DFT results

Calculations on the etch step (*Ge)GeF3 + HF(g) + H2O(g) → *GeH + GeF4(g) + H2O(g) (HF breaking the last Ge-Ge back bond, with H2O as the proton's relay; once the site has reacted with 2 HF) on Ge(100)-(2×1), with one H on each dimer atom (1.28 nm² cell) with transition-state theory on HSE06-D3(BJ)//r2SCAN+rVV10 (remark: r2SCAN+rVV10 missed its lab check on barriers) yield a base-10 logarithm of the first-order rate constant in s⁻¹ for reaction of the adsorbed reactant at 25 °C of -28.2, a base-10 logarithm of the first-order rate constant in s⁻¹ for reaction of the adsorbed reactant at 250 °C of -11.6 and a base-10 logarithm of the first-order rate constant in s⁻¹ for reaction of the adsorbed reactant at 600 °C of -2.7.
Calculations on the reaction Cl* + H* → HCl(g) (recombinative desorption) at the two atoms of one dimer (Si-Cl and Si-H) on otherwise H-covered Si (001)-2×1 surface with −3.0% in-plane lattice strain (2.22 nm² simulation cell) with transition-state theory on r2SCAN+rVV10 (remark: this method missed its lab check on barriers; the products lie above the transition state; the saddle may be that of another motion) yield a log₁₀ of the first-order rate constant for barrier crossing at 400 °C, in s⁻¹ of -6.1, a log₁₀ of the first-order rate constant for barrier crossing at 600 °C, in s⁻¹ of -1.3, a log₁₀ of the first-order rate constant for barrier crossing at 800 °C, in s⁻¹ of 1.7 and a log₁₀ of the first-order rate constant for barrier crossing at 1000 °C, in s⁻¹ of 3.8.
With transition-state theory on ωB97M-V//r2SCAN+rVV10, we obtain for the reaction O-Si(nPr)Cl2* + H2O + H2O → O-Si(nPr)Cl(OH)* + HCl + H2O (co-reactant's ligand exchange; following O-H* + Si(nPr)Cl3 → O-Si(nPr)Cl2* + HCl; the grafted Si is bonded to one O of the surface) on α-cristobalite SiO$_2$(101) surface with a single-silanol density of 4.9 nm⁻² (1.63 nm² simulation cell) (remark: r2SCAN+rVV10 missed its lab check on barriers; a higher saddle may lie on the way; a lower path may exist) a log₁₀ of the first-order rate constant for reaction from the adsorbed state, in s⁻¹, at 100 °C of 2.2, a log₁₀ of the first-order rate constant for reaction from the adsorbed state, in s⁻¹, at 200 °C of 4.6, a log₁₀ of the first-order rate constant for reaction from the adsorbed state, in s⁻¹, at 300 °C of 6.2 and a log₁₀ of the first-order rate constant for reaction from the adsorbed state, in s⁻¹, at 400 °C of 7.3.
Calculations on the etch step (*N)2(*NH)Ti(NH2) + HF(g) + H2O(g) → (*N)2(*NH)TiF + H2O(g) + NH3(g) (HF replacing NH2, with H2O as the proton's relay; Ti in place of the reacting Si atom) on β-Si3N4(0001) with 6.0 NH2 and 6.0 NH per nm² (1.50 nm² cell) with transition-state theory on HSE06-D3(BJ)//r2SCAN+rVV10 with a ωB97M-V cluster correction (remark: r2SCAN+rVV10 missed its lab check on barriers) yield a base-10 logarithm of the first-order rate constant in s⁻¹ for reaction of the adsorbed reactant at 25 °C of 11.0, a base-10 logarithm of the first-order rate constant in s⁻¹ for reaction of the adsorbed reactant at 250 °C of 11.7 and a base-10 logarithm of the first-order rate constant in s⁻¹ for reaction of the adsorbed reactant at 600 °C of 12.1.
Calculations on the ligand transfer F* + AlCl(CH3)2 → CH3* + AlFCl(CH3), which hands CH3 to a top Al atom (originally bonded to 5 F) on amorphous AlF$_3$ (in-plane supercell area: 1.39 nm2) with transition-state theory on ωB97M-V//r2SCAN+rVV10 (remark: r2SCAN+rVV10 missed its lab check on barriers; a higher saddle may lie on the way; one site of one small amorphous model; the barrier may be largely the molecule's release from another site; the products lie above the transition state) yield a log10 of the first-order rate constant in s⁻¹ for reaction of the adsorbed reactant at 150 °C of -2.6, a log10 of the first-order rate constant in s⁻¹ for reaction of the adsorbed reactant at 250 °C of 0.3 and a log10 of the first-order rate constant in s⁻¹ for reaction of the adsorbed reactant at 350 °C of 2.3.
With transition-state theory on rev-vdW-DF2//r2SCAN+rVV10, we obtain for the etch step *Mo + *Br → MoBr(g) (the Mo is an adatom, and takes Br from the terrace) on Mo(110) bearing 0.9 terrace Br per nm² (in-plane supercell area: 1.12 nm2) (remark: not checked against measurements; a higher saddle may lie on the way; a lower path may exist; the products lie above the transition state) a log10 of the barrier-crossing rate constant in s⁻¹ at 25 °C of 4.3, a log10 of the barrier-crossing rate constant in s⁻¹ at 250 °C of 7.8 and a log10 of the barrier-crossing rate constant in s⁻¹ at 600 °C of 9.7.
Calculations on the reaction BH2* → BH* + H* (decomposition of an adsorbed fragment; the group's H moves to a surface Si atom that is three or more bonds from its site, and its B atom bonds to a surface Si atom that is bonded to its site) at the two atoms of one dimer (Si-BH2 and Si-H) on otherwise clean Si(001)-2×1, with one C atom in the nearest like top site that isn't bonded to the site (2.36 nm² cell) with transition-state theory on rev-vdW-DF2//r2SCAN+rVV10 (remark: r2SCAN+rVV10 missed its lab check on barriers; the reference surface relaxed to a lower form; the surface rearranged as it relaxed) yield a log₁₀ of the first-order rate constant for barrier crossing at 400 °C, in s⁻¹ of 5.1, a log₁₀ of the first-order rate constant for barrier crossing at 600 °C, in s⁻¹ of 7.0, a log₁₀ of the first-order rate constant for barrier crossing at 800 °C, in s⁻¹ of 8.1 and a log₁₀ of the first-order rate constant for barrier crossing at 1000 °C, in s⁻¹ of 8.9.
Calculations on the reaction SiH2Cl2(g) → SiHCl2* + H* (dissociative adsorption; SiHCl2 goes to the Ge atom and H to the Si atom) at neighbouring atoms of two dimers in one row (bare Si and bare Ge) on clean Si(001)-2×1 (2.36 nm² cell) with transition-state theory on HSE06-D3(BJ)//r2SCAN+rVV10 (remark: r2SCAN+rVV10 missed its lab check on barriers; the path was followed in a higher electronic state) yield a log₁₀ of the first-order rate constant for reaction from the adsorbed state, in s⁻¹, at 800 °C of 9.8 and a log₁₀ of the first-order rate constant for reaction from the adsorbed state, in s⁻¹, at 1000 °C of 10.1.